Simulation summary

With r²SCAN+rVV10, we obtain for C20H26N4 (No. 2) a bulk modulus K of 13 GPa.
With r2SCAN meta-GGA, we obtain for Sc2Pd3Cu4 (C2/m) a mean Bader charge on scandium atoms of 1.60 e, a mean Bader charge on palladium atoms of -0.77 e and a mean Bader charge on copper atoms of -0.22 e.